near-interface Si dangling bond backed by three C, SiO2 on the polar faces of 4H-SiC, model 3, 0.6 Å into the 4H-SiC from interface 1, the Si face, (0001), of 4H-SiC against SiO2, total charge +1, reaction: Si-H + H on an anion → bare Si + H2 by DFT-r2SCAN (remark: one path at one site in one model; the same calculation in HSE06 missed its lab check) -> energy of the transition state relative to the neutral dangling bond alone, H2 in the gas and a hole at the valence edge of 4H-SiC -0.76 eV, energy of the final state relative to the neutral dangling bond alone, H2 in the gas and a hole at the valence edge of 4H-SiC -1.22 eV
threefold-coordinated Si atom with one dangling bond and three C neighbours, near the interface between Al2O3 and 4H-SiC(0001), 0.9 Å into the 4H-SiC from interface 1, the Si face, (0001), of 4H-SiC against Al2O3, total charge +1, reaction: among the atoms of Si-H + H in a bond of the channel, a step that breaks C-H, Si-H and Al-O and forms O-H by DFT-r2SCAN (remark: one path at one site in one model; a more direct path may be much lower; not checked against measurements) -> energy of the transition state relative to the neutral dangling bond alone, H2 in the gas and a hole at the valence edge of 4H-SiC -0.03 eV